Calculations on a B atom (in BHO; bonded to O, and to 2 O of the surface) of the adsorbed product of the step O-H* + O-B(OH)2* → (O)2B(OH)* + H2O (earlier: BCl3 binds at O-H and loses Cl as HCl, then H2O replaces the grafted group's Cl with OH, releasing HCl (twice)) on SiO2 (amorphous, 4.1 surface OH per nm²) (coverage 0.69 per nm²) with HSE06 ΔSCF on r²SCAN+rVV10 geometries (remark: its lab check passed, but had no case like this; one small patch, and a learned potential made the glass; the surface is metastable, as it has a lower form; the product may have lower forms) yield a B 1s BE (vs. E_vac of the adsorbate-free surface, one-point calibration to experiment) of 199.12 eV. With HSE06 ΔSCF on r²SCAN+rVV10 geometries, we obtain for a B atom (in BCl2; bonded to 2 Cl, and to N of the surface) of reacted BCl3 (split into BCl2 (on N) and Cl (on Si)) on adsorbate-free β-Si3N4(10-10) (coverage 0.76 per nm²) (remark: its lab check passed, but had no case like this; other products may be lower; less sure, as electrons probably drifted into a level that the hole pulls down) a B 1s BE (vs. E_vac of the adsorbate-free surface, one-point calibration to experiment) of 197.82 eV. With r²SCAN ΔSCF on r²SCAN+rVV10 geometries, we obtain for a B atom (bonded to 3 C, and to Si and Ni of the surface) of intact adsorbed BMe3 on bare NiSi(010), in the setting Pnma, whose b is the shortest axis (coverage 0.89 per nm²) (remark: its lab check passed, but had no case like this; the thin slab distorts; the surface is metastable, as it has a lower form) a B 1s core-level binding energy (CLBE, Fermi-level reference, aligned to one measured peak) of 189.22 eV. With HSE06 ΔSCF on r²SCAN+rVV10 geometries, we obtain for a B atom (bonded to 3 F, and to O of the surface) of intact adsorbed BF3 on bare m-HfO2(-111) surface (coverage 0.76 per nm²) (remark: its lab check passed, but had no case like this) a B 1s BE (vs. E_vac of the adsorbate-free surface, one-point calibration to experiment) of 199.17 eV.